Ni3Cu4 (space group C2/m) was studied in BEEF-vdW (remark: doubtful: it includes the strain energy of another functional's geometry), where its ΔHf equals 0.0 eV/atom.

Within SevenNet-0 (machine-learned potential), Li2TlAsSeS3 (space group Cm) (remark: doubtful: it relaxed to a cell whose proportions differ from the given one's by over 8%) is found to have a modulus of rigidity (Hill average) of 7.51 GPa, an aggregate Young's modulus Y (VRH) of 20.19 GPa, an ω_max(Γ) of the simulation cell of 335.2 cm⁻¹, an energy relative to the composition-weighted average of Li2TlAsS4 and Li2TlAsSe4 in their I-42m forms of 1.333 meV/atom, an isotropic Poisson ratio (VRH) of 0.344 and a vL (polycrystal) of 2.771 km s⁻¹.

Within DFT-LDA, a (010) slab of Ga4NP2As (space group Cm, no. 8) (3.7 Å thin film) is found to have an electron affinity of 3.7 eV.

Nb4GeSe8 (space group F-43m) was studied in PET-OMat-S (machine-learned potential) (remark: without LO-TO splitting), where its top zone-centre optical mode equals 283 cm⁻¹.

A substitutional C impurity at the Si site in Ti2Si (space group I4/mcm, no. 140) (site fraction 1/8) was studied in r²SCAN+D3(BJ)-ATM, where its density of states within about 0.4 eV of the Fermi energy equals 0.564 states/eV per atom.

Within rVV10, a 2D sheet of Hf2ZrS4Se2 (space group C2, no. 5) (1 layer thick) (remark: doubtful) is found to have a conduction-band effective mass of 0.44 m_e.

Within N12, Mn2SiGe (space group P21) is found to have a calculated Eg of 0.0 eV.

Within rev-vdW-DF2, a 2D sheet of Sn2PtS6 (space group C2/m, no. 12) (2 ML) is found to have a cleavage energy of 0.4 J/m².

AgPb4 (space group Ccce) was studied in LAK, where its density of states within about 0.4 eV of the Fermi energy equals 0.456 states/eV per atom.

Within HSE06+D3, a 2D sheet of Mg2Al2S2Se3 (space group P-3m1, no. 164) (1 layer thick) is found to have a calculated Eg of 2.5 eV.

TiTaW (space group P3m1, no. 156) was studied in EAM (force field) (remark: without LO-TO splitting), where its top zone-centre optical mode equals 268 cm⁻¹.

Within r²SCAN, AuAgCu2 (space group Pmmm, no. 47) is found to have a lattice parameter along the a axis of 2.780 Å, a b lattice parameter of 3.672 Å and a c-axis length of 5.670 Å.

The (010) surface of Ti2Mo3Si3 (space group Ibam) (9.7 Å film) was studied in DFT-LDA (remark: doubtful: it includes the strain energy of another functional's geometry), where its surface formation energy equals 2.9 J/m².

Within GGA-PBEsol, RuIr8 (space group I4/mmm, no. 139) is found to have a density of states within about 0.2 eV of the Fermi energy of 0.829 states/eV per atom, a modulus of rigidity (Hill average) of 248.7 GPa, an aggregate Young's modulus Y (VRH) of 613.8 GPa, a C11 of 742.2 GPa, a C12 of 157.8 GPa and a C13 of 254.2 GPa.

FeMnPtPd2Ni3 (space group Pm, no. 6) was studied in optB86b-vdW, where its net magnetization equals 1.2 μ_B/atom.

Within HSE, K2AgAuC4 (space group Pmmm) is found to have a calculated Eg of 3.3 eV.

Within PET-OMAD-S (machine-learned potential), Sc6IrTeSe (space group P-62c) is found to have an ω_max(Γ) of the simulation cell of 270.1 cm⁻¹ and an energy relative to the composition-weighted average of Sc6IrTe2 and Sc6IrSe2 in their P-62m forms of 7.618 meV/atom.

Within GGA-PBEsol, a (100) slab of LaCoN3 (space group P-1, no. 2) (4.0 Å thin film) is found to have a surface formation energy of 0.6 J/m².

Within GGA-PBEsol, a (101) slab of Ta3B2 (space group P4/mbm, no. 127) (7.2 Å thin film) is found to have a density of states within about 0.2 eV of the Fermi energy of 0.483 states/eV per atom.

Within GGA-PBEsol, Ca2MnBiO6 (space group C2/m, no. 12) (remark: not the ground state) is found to have a bulk elastic modulus of 143 GPa.

Within HSE, BaWO4 (space group P21/m, no. 11) is found to have a lattice parameter along the a axis of 4.356 Å, a b lattice parameter of 5.657 Å, a c-axis length of 7.663 Å, a ρ of 7.015 g/cm³, an average distance from each atom to its closest neighbor of 1.967 Å and a β (conventional cell) of 105.0 °. As measured, BaWO4 (tetragonal, I41/a) has a density of 6.4 g/cm³.

Within r²SCAN, a substitutional Sc impurity at the Pd site (site 3 of 3) in vysotskite (PdS) (site fraction 1/16) is found to have a lattice parameter along the a axis of 6.499 Å, a c-axis length of 6.680 Å, an avg. dopant–NN distance (4 neighbors) of 2.544 Å and a ΔV/V (per-atom volumes) of 1.433 %.

A (110) slab of V4Fe5Ga (space group P4/mmm, no. 123) (4.0 Å thin film) was studied in r²SCAN (remark: doubtful), where its workfunction equals 4.5 eV.

Within HISS, the (11-20) surface of BaPtZn (space group P-6m2) (13.2 Å film) is found to have a calculated Eg of 0.0 eV.